DFT results

According to r2SCAN-D4//ωB97X-D3(BJ), gaseous Ir(OMe)3 (name: trimethoxoiridium) (remark: not checked against measurements) has a vertical ionization energy of 7.72 eV, an adiabatic ionization energy of 7.43 eV, a vertical electron affinity of 0.23 eV, an adiabatic electron affinity of 0.99 eV and an anion vertical detachment energy of 1.79 eV.
At the r2SCAN-D4//ωB97X-D3(BJ) level, gaseous Al(NMe3) (name: (trimethylamine)aluminium) (remark: not checked against measurements) shows a vertical ionization energy of 4.87 eV and an adiabatic ionization energy of 4.80 eV.